When a two-dimensional structure of bismuth(III) oxyiodide is calculated with rSCAN, the effective mass of electrons is 0.19 m₀.

When Ga8P7Sb (I-42m) is calculated with r²SCAN, the effective mass of electrons is 0.35 m₀.

When disodium diselenide (Cmce) is calculated with LDA (remark: doubtful: it relaxed to a cell whose proportions differ from the given one's by over 8%), the effective mass of electrons is 0.31 m₀.

We ran r²SCAN on Y2HfO5 (Cmcm) and found that its effective mass of electrons is 0.53 m₀.

We ran r²SCAN on Pb2Cd2SSe3 (Cm) (remark: doubtful) and found that its effective mass of electrons is 0.21 m₀.

When Ag3TlZrS4 (P-43m) is calculated with BEEF-vdW, the effective mass of electrons is 0.52 m₀.

We ran LDA on Sr4ZnCdGe4O2S12 (P-4) and found that its effective mass of electrons is 0.25 m₀.

When ScBiO4 (Cmmm) is calculated with GGA-PBEsol (remark: doubtful: the gap is so narrow that the bands may be inverted), the effective mass of electrons is 0.21 m₀.

We ran HSE on RbY2TlSe4 (P-6m2) and found that its effective mass of electrons is 0.68 m₀.

When Al5As3Se3 (Pmm2) (pressurized to 1 GPa) is calculated with HSE (remark: doubtful), the effective mass of electrons is 0.33 m₀.

We ran GGA-PBEsol on CuZnHgBSe4 (I-4) (-1% [100] uniaxial strain) and found that its effective mass of electrons is 0.06 m₀.

When ditantalum pentoxide (C2/m) (-2.25% equibiaxial strain in (010)) is calculated with WC, the effective mass of electrons is 0.66 m₀.

When C6H12N2Te4Sn (C2/c) is calculated with optB88-vdW, the effective mass of electrons is 1.86 m₀.

We ran LDA on Cs2NaNF6 (Fm-3m) and found that its effective mass of electrons is 1.40 m₀.

We ran optB88-vdW on C6H10Cl4N4Sn (P-1) (remark: doubtful) and found that its effective mass of electrons is 3.24 m₀.

When K3Na2Br5 (I4/mmm) (in the K3In2Br5 lattice) is calculated with MS0, the effective mass of electrons is 0.42 m₀.